an unsupported 6-cation-layer ZrO2 (010) slab cleaved from the monoclinic P21/c phase (1 HF adsorbed on each surface per 27 Å² cell) was studied in one-shot HSE06 on r²SCAN+rVV10 orbitals and geometries (remark: not checked against measurements), where its surface energy (mean of both faces, relative to the crystal and free HF at 0 K) equals 0.29 J/m2, its energy relative to the bulk monoclinic (P21/c) phase and free HF at 0 K equals 79.6 meV per cation and its energy change from the bare film (per HF taken up, negative if favorable) equals -1.689 eV.
an unsupported 8-cation-layer Hf0.5Zr0.5O2 (110) slab cleaved from the monoclinic P21/c phase (alternating Hf/Zr planes, optimized in-plane lattice constants, areas from the as-cut cell, no adsorbates) was studied in one-shot HSE06 on r²SCAN+rVV10 orbitals and geometries (remark: not checked against measurements), where its surface energy (mean of both faces) equals 1.40 J/m2, its energy relative to the bulk monoclinic (P21/c) phase equals 418.5 meV per cation and its energy of the crystal that it was cut from relative to the bulk monoclinic (P21/c) phase equals 0.1 meV per cation.